Computed values

| formula | system | method | remark | result |
|---|---|---|---|---|
| a vacancy of N at the 180° domain wall on (21-30) in wurtzite AlN | an IDB* with a kink every 2½ cells, whose step moves those kinks, at +2% biaxial strain across the polar axis, charge +1, one defect per 82 Å² of wall | r2SCAN on r2SCAN+rVV10 geometries | not checked against measurements | barrier to domain-wall motion in the defect-free reference, same wall area 0.843 eV |
| the gas-phase ligand exchange TaCl5 + Al(C2H5)3 → Ta(C2H5)Cl4 + Al(C2H5)2Cl | - | ωB97M-V//ωB97X-D3(BJ) | not checked against measurements | ΔHTS (298 K, singlet, step 2 of 2, vs. separated reactants) -75.5 kJ mol⁻¹ |
| aqueous [WOF(OH)2(H2O)2] | distorted octahedral, doublet | B3LYP-D4/C-PCM with no outer waters | - | distance from the most positive H to its bonded O atom 0.974 Å; zero-point energy (ZPE) 212.1 kJ mol⁻¹; W coordination number 6 |
| dehydrated amorphous SiO2 surface exposing strained silicon atoms and bearing 1.4 free OH groups per square nanometer | C atom (bonded to 3 H and C; C-C 1.47 Å) of intact adsorbed acetone, coverage = 0.69/nm2 | r2SCAN ΔSCF on r2SCAN+rVV10 geometries | not checked against measurements; one small patch, and a learned potential made the glass; the surface is metastable, as it has a lower form; at best metastable, as a reacted form is lower | core-level C 1s binding-energy shift (relative to C bonded to 3 H and C in gaseous acetone) 0.69 eV; initial-state part of the C 1s shift (relative to C bonded to 3 H and C in gaseous acetone) 1.55 eV; final-state (screening) part of the C 1s shift (relative to C bonded to 3 H and C in gaseous acetone) -0.86 eV |